| compound | case | functional | remark | result |
|---|---|---|---|---|
| InAs (F-43m) with Al on 3.12% of the In sites (5.6×10²⁰ cm⁻³) | periodic array of neutral dopants, at the undoped r2SCAN+rVV10 lattice, no spin-orbit coupling | HSE06 on r²SCAN geometries | not checked against measurements | band velocity relative to the undoped band's (corrected for the array's band folding, conduction band, at the level that one electron per dopant would reach) 0.99; spectral weight kept by the unfolded band (conduction band, at the level that one electron per dopant would reach) 99 %; share of the band on Al (conduction band, at the level that one electron per dopant would reach) 1.0 %; share of the band on the replaced atom before doping (conduction band, at the level that one electron per dopant would reach) 1.9 % |
| Ga_Zn-doped MgZnO2 (Pmc21) at 6.25% site fraction, 1.3×10²¹ Ga/cm³ | ordered alloy, periodic array of neutral dopants, at the undoped r2SCAN lattice, no spin-orbit coupling | TASK on r²SCAN geometries | not checked against measurements | band velocity relative to the undoped band's (corrected for the array's band folding, at the Fermi surface) 1.01; spectral weight kept by the unfolded band (at the Fermi surface) 97 %; share of the band on Ga (at the Fermi surface) 5.0 %; share of the band on the replaced atom before doping (at the Fermi surface) 2.1 % |